Computed values

formula  space group  case  method  remark  result
tetragonal SrIr$_2$As$_2$  I4/mmm  -  MS2  doubtful: it includes the strain energy of another functional's geometry  formation energy -0.58 eV per atom
tetragonal TaNi$_2$B$_2$  I4/mmm  -  GGA-PBEsol  -  calculated band gap 0.00 eV
HgF2  Fm-3m  -  GW (G₀W₀@PBE)  -  calculated band gap 2.63 eV
rhombohedral Pb$_3$MgS$_3$Se  R3m  -  HSE  -  calculated band gap 0.74 eV
orthorhombic SrYAgTe$_3$  Cmcm  -  r2SCAN+SOC  -  electron effective mass 0.62 electron masses
tetragonal HfAlC$_2$  P4/mmm  -  r²SCAN  -  lattice constant a 3.201 Å; lattice constant c 4.457 Å; density 8.347 g/cm³; mean distance to the nearest neighbour 2.228 Å; shortest distance from C to its first shell of neighbours 2.228 Å; longest distance from C to its first shell of neighbours 2.263 Å
tetragonal K$_2$NaSbO$_4$  I-4  -  LDA  doubtful: it relaxed to a cell whose proportions differ from the given one's by over 8%  formation energy -1.80 eV per atom
BaIrNiAs2  I-4m2  -  HSE  -  calculated band gap 0.00 eV
orthorhombic BiSbOSe$_2$  Cmc2$_1$  -  r2SCAN0+SOC  doubtful: it includes the strain energy of another functional's geometry  energy of mixing from Bi2OSe2 and Sb2OSe2 in the Cmc21 structure 17.85 meV/atom
tetragonal NiAu$_8$  I4/mmm  -  r²SCAN  -  lowest optical phonon at the zone centre (negative if imaginary) 54.86 cm⁻¹
tetragonal ordered CdS$_{0.75}$Se$_{0.25}$  I4/mmm  +1% uniaxial strain along [100]  r2SCAN-L  -  volume 21.2 Å³ per atom
Ta2Al3Co3  C222  -  r²SCAN  doubtful  volume 13.9 Å³ per atom
tetragonal ScPt$_6$Zn  P4/mmm  -  r²SCAN  -  formation energy -0.76 eV per atom
cubic PbTiF$_6$  Fm-3m  on the lattice of CaTiF6  HSEsol  without LO-TO splitting  highest zone-center phonon 758 cm⁻¹
tetragonal HfTi$_2$Hg$_3$  P4/mmm  -  GGA-PBEsol  -  lowest optical phonon at the zone centre (negative if imaginary) 58.88 cm⁻¹
orthorhombic La$_2$PtCu  Amm2  -  LDA  -  calculated band gap 0.00 eV